First-principles data

Within HSE06-D3(BJ)//r2SCAN+rVV10, the reaction toluidine → C7H8N* + H* (by N-H scission, opening one of the surface's Si-O bonds; toluidine = p-toluidine) on amorphous SiO₂ surface with an OH density of 4.1 nm⁻² (1.45 nm² cell) (remark: r2SCAN+rVV10 missed its lab check on barriers; one patch of a glass that a learned potential made; the slab has a lower form) is found to have a reaction barrier from the adsorbed state of 1.56 eV and a transition-state energy relative to the separated reactants of 0.28 eV.
The reaction Cl* + H* → HCl(g) (recombinative desorption) at an atom of a step's edge and a top atom bonded to it (Si-Cl and C-H) on otherwise hydrogen-terminated 4H-SiC(0001̄) surface with steps one bilayer high (2.62 nm² cell) was studied in HSE06-D3(BJ)//r2SCAN+rVV10 (remark: r2SCAN+rVV10 missed its lab check on barriers; the saddle may be that of another motion), where its activation barrier equals 3.74 eV, its reverse reaction barrier relative to the adsorbed product state equals 0.10 eV and its overall energy barrier including desorption (largest rise from any state to a later one) equals 4.04 eV.
Within r2SCAN+rVV10, the reaction SiHCl(g) → SiHCl* (addition to dangling bonds; the Si atom bridges the two sites) at the two atoms of one dimer (bare Ge and bare Ge) on otherwise Cl-passivated Si(001)-2×1 surface (2.36 nm² cell) (remark: this method missed its lab check on barriers; no saddle was found) is found to have an activation energy relative to the initial point of the path of 0.00 eV.
The etch step (*N)2(*NH)Si(OH) + HF(g) + HF(g) → (*N)2SiF(OH)···*NH2 + HF(g) (HF adding across the Si-N back bond (to *NH), with a second HF as the proton's relay) on (0001) surface of β-Si₃N₄ terminated by OH (6.0 nm⁻²) and NH (6.0 nm⁻²) (1.50 nm² cell) was studied in r2SCAN+rVV10 (remark: this method missed its lab check on barriers; a higher saddle may lie on the way; the surface is metastable, as it has a lower form), where its activation energy E_a with respect to the adsorbed reactant state equals 0.93 eV, its transition-state energy relative to the separated reactants equals -0.35 eV, its reverse barrier from an intermediate equals 0.67 eV and its overall energy barrier (largest increase from any state to a subsequent one, including desorption) equals 1.63 eV.
The reaction [C6H5S]* + Ru(EtCp)2 → EtCp* + [C6H5S]Ru(EtCp) (Ru(EtCp)2 = bis(ethylcyclopentadienyl)ruthenium) at a full inhibitor layer of benzenethiol (bound by PhSH → C6H5S* + ½ H2; 2.8 per nm²), less one molecule per cell, on bare TiN(100) (1.78 nm² cell) was studied in rev-vdW-DF2//r2SCAN+rVV10 (remark: not checked against measurements; a lower path may exist; from a constrained structure, not a true saddle; its electronic state is in doubt), where its reaction barrier from the adsorbed state equals 3.02 eV.
Within RPBE//r2SCAN+rVV10, the reaction PH3(g) + H* → PH2* + H2(g) (exchange with a surface group; the molecule's H atom bonds to the surface group's H atom, and the rest of the molecule stays on the surface) at a surface P atom on In₀.₅Ga₀.₅P(001)-2×2:H (one H on each dimer, 1.28 nm² cell) (remark: not checked against measurements; one random arrangement of the alloy) is found to have an energy barrier measured from the adsorbed state of 1.59 eV, a transition-state energy relative to the separated reactants of 1.69 eV, a reverse reaction barrier relative to the adsorbed product state of 0.99 eV and an overall energy barrier including desorption (largest rise from any state to a later one) of 1.69 eV.
The reaction N-H* + HfCpCl3 → N-HfCl3* + CpH (HfCpCl3 = trichloro(cyclopentadienyl)hafnium) on AlN(0001) with every outermost Al atom capped, 75% by NH₂ and 25% by NH₃ (1.00 nm² cell) was studied in rev-vdW-DF2//r2SCAN+rVV10 (remark: r2SCAN+rVV10 missed its lab check on barriers; the polar slab has an unscreened field; the saddle may be that of another motion), where its reaction barrier from the adsorbed state equals 1.55 eV and its transition-state energy relative to the separated reactants equals 0.99 eV.
Within ωB97M-V//r2SCAN+rVV10, the ligand transfer F* + Sn(acac)2 → acac* + SnF(acac), which hands acac to a top Al atom (originally bonded to 4 F and 2 O) on amorphous AlOF (1.39 nm² cell) (remark: r2SCAN+rVV10 missed its lab check on barriers; a lower path may exist; crowded by its periodic images; one site of one small amorphous model; the saddle covers only part of the step; the saddle may be that of another motion; the starting site has a lower form) is found to have an energy barrier from the adsorbed state of 2.15 eV, a transition-state energy relative to the separated reactants of 0.13 eV and a reverse barrier from an intermediate of 0.41 eV.
The reaction Ge-H* + SiH3Cl → Ge-SiH3* + HCl on 2×1-reconstructed Ge(100) with both atoms of each dimer terminated by one H apiece (1.28 nm² cell) was studied in rev-vdW-DF2//r2SCAN+rVV10 (remark: r2SCAN+rVV10 missed its lab check on barriers), where its reaction barrier from the adsorbed state equals 1.55 eV and its transition-state energy relative to the separated reactants equals 1.30 eV.
The reaction WCl5 → WCl4* + Cl* (dissociative adsorption) on Rh(111) surface, no adsorbates or surface termination groups (0.99 nm² cell) was studied in r2SCAN+rVV10 (remark: this method missed its lab check on barriers; r2SCAN+rVV10's magnetism here may be an artefact), where its energy barrier measured from the adsorbed state equals 0.16 eV, its transition-state energy relative to the separated reactants equals -4.42 eV and its E_a,rev equals 0.35 eV.
The reaction AsH3(g) + CH3* → AsH2* + CH4(g) (exchange with a surface group; the molecule's H atom bonds to the surface group's C atom, and the rest of the molecule stays on the surface) at a surface Ga atom at the trench's edge on otherwise pristine GaAs(001)-(2×4)β2 (a neighbouring As bears H, 2.55 nm² cell) was studied in r2SCAN+rVV10 (remark: not checked against measurements), where its energy barrier measured from the adsorbed state equals 1.37 eV, its transition-state energy relative to the separated reactants equals 0.72 eV and its reverse reaction barrier relative to the adsorbed product state equals 1.24 eV.
Within r2SCAN+rVV10, the etch step H(g) → H (on the site's own Si), with the surface's Ge-Si (the named bond) parted (the first reaction of H• near the Si-Ge back bond of (*Ge)(*Si)(*SiH)SiH; Ge in place of one of the site's Si neighbours) on Si(100)-(2×1), with one H on each dimer atom (1.18 nm² cell) (remark: this method missed its lab check on barriers; another bond may react more easily; no saddle was found; semilocal DFT tends to lower or remove radicals' barriers) is found to have a forward activation energy, relative to the initial state (IS) of 0.00 eV.